First-principles data

amorphous GeSe2, reaction Se-Se + HBr → Se-Br + H-Se of one molecule with one Se-Se bond, at one 2.34 Å bond picked as typical, with the attacked Se bonded to 1 Se and 1 Ge, and the leaving Se to 1 Se and 1 Ge at an angle of 102° to the bond, before the molecule comes
functional: r²SCAN+rVV10
remark: a learned potential made the glass
net charge on the attacked Se by Bader partitioning: -0.24 e
QTAIM charge of the leaving Se atom: -0.22 e

non-crystalline As$_{2}$Se$_{3}$, reaction Se-Se + H2 → Se-H + H-Se of one molecule with one Se-Se bond, at one 2.36 Å bond picked as typical, with the attacked Se bonded to 1 Se and 1 As, and the leaving Se to 1 Se and 1 As at an angle of 108° to the bond, in the product
functional: r²SCAN+rVV10
remark: a learned potential made the glass
net charge on the attacked Se by Bader partitioning: -0.11 e
QTAIM charge of the leaving Se atom: -0.15 e
Bader charge of the molecule's attacking hydrogen: -0.04 e
Bader charge on the transferred H atom: -0.04 e